First-principles data

According to r2SCAN meta-GGA, an In atom (bonded to 5 O at 2.10 to 2.17 Å) in a-InGaZnO₄ at a low density of 5.53 g/cm³ (defect-free, quenched sample 2) (remark: such values missed their lab check, which had only other elements; a learned potential made the glass; the sign means little, as η is near 1) has an indium-115 quadrupolar coupling C_Q of 218 MHz and an electric-field-gradient (EFG) asymmetry η of 0.91.